Computed values

compound  symmetry  case  functional  remark  surface energy [J/m²]
Sr4PbS5  I4/m  (110) surface, 20.0 Å film  DFT (PBEsol)  -  0.69
Ga₂InN₂As(1 0 0)  No. 44  3.4 Å film  r2SCAN+SOC  doubtful: it includes the strain energy of another functional's geometry  0.50
NiCaSi₂(11-20)  No. 194  7.7 Å film  DFT (PBEsol)  -  1.24
Au₂Pt(10-11)  No. 164  11.6 Å film  PET-OMat-S (machine-learned potential)  -  1.20
AuNaC₂(1 1 0)  No. 123  7.9 Å film  hybrid DFT (HSE06)  -  0.15
AuY₂Mg(1 1 0)  No. 123  12.9 Å film  DFT (PBEsol)  -  1.10
Pt₂Th(0 0 1)  No. 139  21.5 Å film  DFT (r2SCAN)  -  1.18
tritin tetroxide(1 0 0)  No. 55  10.9 Å film  DFT (PBEsol)  -  0.27
Al₂CuNi₃Hf₂(11-20)  No. 156  4.1 Å film  r2SCAN+rVV10  -  2.38
In2GaNSb2  P3m1  (11-20) surface, 10.3 Å film  r2SCAN+D3(BJ)+SOC  doubtful: it includes the strain energy of another functional's geometry  0.27
NiCoSi(0 0 1)  No. 62  3.5 Å film  TM  doubtful: it includes the strain energy of another functional's geometry  2.71
BiCuBa(11-20)  No. 187  9.3 Å film  DFT (PBEsol)  -  0.68
Ti₂ZrHf₆(10-10)  No. 191  16.8 Å film  hybrid DFT (HSE06)  doubtful: it includes the strain energy of another functional's geometry  2.21
LaAu2Ag2  I4/mmm  (100) surface, 4.0 Å film  DFT (r2SCAN)  -  1.09
AlBaGeF(1 0 1)  No. 129  3.9 Å film  r2SCAN+SOC  doubtful: it includes the strain energy of another functional's geometry  0.65
MoV₅(1 0 0)  No. 12  11.0 Å film  hybrid DFT (HSE06)  doubtful: it includes the strain energy of another functional's geometry  2.93
HfVAu4  P4/mmm  (101) surface, 12.8 Å film  DFT (LDA)  doubtful: it includes the strain energy of another functional's geometry  2.43
SnTi₂(0 0 1)  No. 63  4.4 Å film  BEEF-vdW  doubtful: it includes the strain energy of another functional's geometry  1.56
Ga₅Rh₂(0 0 1)  No. 15  7.1 Å film  PET-OMAD-S (machine-learned potential)  -  0.93
InCuRhZr(1 1 0)  No. 216  9.1 Å film  DFT (PBEsol)  -  1.61
PbSnO3  C2/m  (110) surface, 12.7 Å film  DFT (r2SCAN)  -  0.67
Sn₄CuPd₂(10-11)  No. 166  11.0 Å film  vdW-DF3-opt1  doubtful: it includes the strain energy of another functional's geometry  0.83
V₂HfP(1 1 0)  No. 63  12.6 Å film  BEEF-vdW  doubtful: it includes the strain energy of another functional's geometry  2.70
ZrAg5  P4/mmm  (110) surface, 8.3 Å film  DFT (r2SCAN)  -  1.20